Task: estimate the r2SCAN+rVV10 result for a bilayer of MoSiGeN4 (N-Si-N-Mo-N-Ge-N from the bottom) with its upper layer shifted 7/12 of the cell's long diagonal from AbBcBbA AcCbCcA stacking (sites lettered from the bottom, anions in capitals, AbBcBbA BaAcAaB is at 1/3) (remark: not checked against measurements).
Answer: energy above the AbBcBbA BaAcAaB stacking 44.68 meV per unit cell, distance from the top atomic plane of the lower layer to the bottom atomic plane of the upper layer 3.042 Å and electrostatic potential jump from the vacuum below to the vacuum above -1041.8 mV